Formula & Symmetry & System & Method & Remark & Result \\
\hline
hydroxylated (001) face of monoclinic-phase ZrO$_{2}$ with bridge-bonded OH at an areal density of 7.5 nm⁻² & - & band of the O-H stretch of hydrogen-bonded OH bonded to two Zr (the lower in wavenumber of 2 such; one mode per cell) at the reacting site after the step O-H* + MoO2Cl2 → O-MoO2Cl* + HCl, in-plane cell area of 1.1 nm² & DFT (PBEsol) & such values missed their lab check in r2SCAN+rVV10; the product may have lower forms & harmonic wavenumber 2825 cm-1 \\
Mo(110) (clean) & - & band of the skeletal bend at CH bonded to two C and three Mo (the 5th highest in wavenumber of 5 such; one mode per cell) at the reacting site after the step Pt(MeCp)Me3 → Pt(MeCp)Me2* + Me*, in-plane cell area of 1.1 nm² & rev-vdW-DF2 & such values missed their lab check in r2SCAN+rVV10; other bonds also changed, which the equation doesn't show; the product may have lower forms & harmonic wavenumber 300 cm-1 \\
hydroxylated monoclinic HfO2(-111), with 2.3 terminal OH and 2.3 bridging OH per nm² & - & band of the skeletal bend at CH bonded to two C and Ru (mixed with the antisymmetric Ru-C stretch of CH bonded to two C and Ru; one mode per cell) at the reacting site after the step O-H* + Ru(EtCp)(dmpd) → O-Ru(EtCp)* + Hdmpd (dmpd = 2,4-dimethylpentadienyl), 1.3 nm² cell & r2SCAN+rVV10 & such values missed their lab check in r2SCAN+rVV10; the product may have lower forms & harmonic wavenumber 588 cm-1; harmonic wavenumber with D in place of H 519 cm-1 \\
α-cristobalite SiO2(101) with 4.9 single silanols per nm² & - & band of the bend of CH bonded to two C and Ru (mixed with the wag of CH2 bonded to two C; the 3rd highest in wavenumber of 8 such; one mode per cell) at the reacting site after the step Ru(chd)(CO)3 → Ru(chd)(CO)2* + CO (chd = 1,3-cyclohexadiene), 1.6 nm² cell & r2SCAN+rVV10 & such values missed their lab check in r2SCAN+rVV10; the product may have lower forms & harmonic wavenumber 1157 cm-1 \\
β-Si$_{3}$N$_{4}$(0001) with surface densities of 6.0 nm⁻² for NH$_{2}$ and 6.0 nm⁻² for NH & - & band of the C-O stretch of CO bonded to Ru (the higher in wavenumber of 2 such; one mode per cell) at the reacting site after the step Ru(dmbd)(CO)3 → Ru(dmbd)(CO)2* + CO (dmbd = 2,3-dimethylbutadiene), in-plane cell area of 1.5 nm² & r2SCAN+rVV10 & such values missed their lab check in r2SCAN+rVV10; the product may have lower forms & harmonic wavenumber 2013 cm-1; harmonic wavenumber with D in place of H 2013 cm-1 \\
AlN & - & defect pair of a N interstitial and B at the Al position, charge -1, Cs symmetry, local vibrational mode: the highest of 3, shared by the defect's N and B & r2SCAN meta-GGA & - & harmonic wavenumber 1192 cm-1; harmonic wavenumber (¹⁰B in place of ¹¹B at the defect's B) 1212 cm-1; harmonic wavenumber (¹⁵N in place of ¹⁴N at the defect's N) 1172 cm-1; harmonic wavenumber (¹⁵N in place of ¹⁴N at an N 1.49 Å from the defect's N) 1187 cm-1 \\
amorphous InGaZnO$_{4}$ surface with 6.9 OH groups per nm² & - & band of the skeletal bend at Si bonded to four O (mixed with the skeletal bend at O bonded to C and Si; rock of CH3 bonded to C; the higher in wavenumber of 2 such; one mode per cell) at the reacting site after the step O-H* + Si(OEt)4 → O-Si(OEt)3* + EtOH, in-plane cell area of 1.2 nm² & rev-vdW-DF2 & such values missed their lab check in r2SCAN+rVV10; one small patch, and a learned potential made the glass; the product may have lower forms & harmonic wavenumber 479 cm-1 \\
bare Si(001) slab with the (2×1) reconstruction & - & band of the rock of BH2 bonded to Si and Sn (one mode per cell) at the reacting site after the step BH3(g) → BH2* + H* (at the two atoms of one dimer (bare Si and bare Sn)), in-plane cell area of 2.4 nm² & rev-vdW-DF2 & the product may have lower forms & harmonic wavenumber 535 cm-1 \\
theta-Al$_{2}$O$_{3}$ & C2/m, No. 12 & defect pair of interstitial H and N at the O position, charge 0, at a 3-fold site of O, Cs symmetry, local vibrational mode: the highest of 2, mainly a stretch of N-H & r2SCAN meta-GGA & - & harmonic wavenumber 3550 cm-1; harmonic wavenumber (D in place of the defect's H) 2587 cm-1; harmonic wavenumber (¹⁵N in place of ¹⁴N at the defect's N) 3543 cm-1 \\
Ru(0001) (clean) & - & band of the up-and-down vibration of H bonded to three Ru (mixed with the in-plane vibration of H bonded to three Ru; one mode per cell) at the reacting site after the step C5H5* → C5H4* + H* (earlier: Cp is adsorbed alone), in-plane cell area of 1.0 nm² & DFT (PBEsol) & such values missed their lab check in r2SCAN+rVV10; the product may have lower forms & harmonic wavenumber 1185 cm-1 \\
bare Cu(111) & - & band of the rock of CH3 bonded to N (the 2nd highest in wavenumber of 3 such; one mode per cell) at the reacting site after the step SiMe3(NMe2) → SiMe3* + NMe2*, 0.9 nm² cell & r2SCAN+rVV10 & such values missed their lab check in r2SCAN+rVV10; the product may have lower forms & harmonic wavenumber 1126 cm-1; harmonic wavenumber with D in place of H 910 cm-1 \\
MgO(111) surface carrying 13.1 bridging OH groups per nm² & - & band of the rock of CH3 bonded to N (the 2nd highest in wavenumber of 3 such; 3 modes per cell) at the reacting site after the step O-H* + Hf(NMe2)4 → O-Hf(NMe2)3* + HNMe2, in-plane cell area of 0.9 nm² & r2SCAN+rVV10 & such values missed their lab check in r2SCAN+rVV10; the product may have lower forms & harmonic wavenumber (intensity-weighted mean) 1148 cm-1; harmonic wavenumber with D in place of H 924 cm-1 \\
bare rutile SnO2(110) & - & band of the symmetric Mo-O stretch of O bonded to Mo and two Sn (one mode per cell) at the reacting site after the step MoO2Cl2 → MoO2Cl* + Cl*, 1.3 nm² cell & rev-vdW-DF2 & such values missed their lab check in r2SCAN+rVV10; the product may have lower forms & harmonic wavenumber 599 cm-1 \\
GaN & - & defect pair of Si at the Ga position and Fe at the Ga position, charge 0, C1 symmetry, local vibrational mode: the 2nd highest of 8, mainly a stretch of N-Si & HSE06 at r2SCAN's lattice & may lie within the host's longitudinal optical band & harmonic wavenumber 777 cm-1 \\
wurtzite BeO & P6$_{3}$mc, No. 186 & defect pair of interstitial H and a missing O atom, charge -3, C1 symmetry, local vibrational mode: the 2nd highest of 3, mainly a stretch of Be-H & r2SCAN meta-GGA & less sure, as it changed much in a smaller cell & harmonic wavenumber 1724 cm-1; harmonic wavenumber (D in place of the defect's H) 1253 cm-1 \\
cubic Y$_{2}$O$_{3}$ & - & defect pair of a missing Y atom and N at the O position, charge -3, C1 symmetry, further mode above the host's phonon bands: the highest of 2, largest on an O with 3 Y as neighbours & r2SCAN meta-GGA & - & harmonic wavenumber 651 cm-1 \\
CdTe & - & defect pair of P at the Te position and As at the Te position, charge +1, Cs symmetry, local vibrational mode: the highest of 4, mainly a stretch of As-P & r2SCAN meta-GGA & - & harmonic wavenumber 360 cm-1; harmonic wavenumber (64-site cell, one k-point) 367 cm-1 \\
InP & - & defect pair of interstitial H and Cd at the In position, charge 0, C3v symmetry, local vibrational mode: the 3rd highest of 3 found about its light atoms, mostly of atoms other than the defect's H, in a phonon gap & RPBE at r2SCAN's lattice & its lab check passed, but had no case like this & harmonic wavenumber (64-site cell, one k-point) 221 cm-1 \\
Au(111) (clean) & - & band of the rock of CH3 bonded to N (mixed with the antisymmetric N-C stretch of CH3 bonded to N; the 4th highest in wavenumber of 4 such; one mode per cell) at the reacting site after the step SiMe3(NMe2) → SiMe3* + NMe2*, in-plane cell area of 1.2 nm² & r2SCAN+rVV10 & such values missed their lab check in r2SCAN+rVV10; the real surface's full reconstruction is left out; the product may have lower forms & harmonic wavenumber 1028 cm-1; harmonic wavenumber with D in place of H 806 cm-1 \\
Ir(111) (clean) & - & band of the antisymmetric deformation of CH3 bonded to Ir (2 modes per cell) at the reacting site before the step Me* → CH2* + H* (earlier: Me is adsorbed alone), in-plane cell area of 1.0 nm² & r2SCAN+rVV10 & such values missed their lab check in r2SCAN+rVV10 & harmonic wavenumber (intensity-weighted mean) 1421 cm-1; harmonic wavenumber with D in place of H 1034 cm-1 \\
Ge & - & defect pair of interstitial O and a substitutional B atom, at the measured lattice, charge -1, C1 but nearly Cs symmetry, local vibrational mode: the highest of 5, shared by the defect's O and B & DFT (PBEsol) & - & harmonic wavenumber (64-site cell, one k-point) 1140 cm-1 \\
cubic Sc2O3 & Ia-3 & F on O's site next to interstitial H, charge -1, C1 symmetry, local vibrational mode: the 3rd highest of 3 & PBEsol at r2SCAN's lattice & - & harmonic wavenumber (80-site cell, one k-point) 899 cm-1 \\
GaSb & - & defect pair of interstitial H and a missing Sb atom, charge 0, Cs symmetry, local vibrational mode: the 3rd highest of 3, a bend or wag of H across its bond to Ga & RPBE at r2SCAN's lattice & - & harmonic wavenumber (64-site cell, one k-point) 422 cm-1 \\
monoclinic Ga$_{2}$O$_{3}$ & - & defect pair of S at the O position and Mg at the Ga position, charge +3, at a 6-fold site of Ga and a 3-fold site of O, C1 symmetry, local vibrational mode: the highest of 2, mainly a stretch of O-S & HSE06 at r2SCAN's lattice & its lab check passed, but had no case like this; may lie within the host's longitudinal optical band & harmonic wavenumber 895 cm-1 \\